DFT results

1. Tm2Rh3Ge5 (#15), (010) surface: r²SCAN vacuum work function 4.19 eV
2. Zr5CN4 (#166), (01-18) surface: r²SCAN vacuum work function 3.49 eV
3. AcSnGe (#65), (041) surface: r²SCAN vacuum work function 3.41 eV
4. Re5Pd2 (#166), (0001) surface: r²SCAN vacuum work function 4.52 eV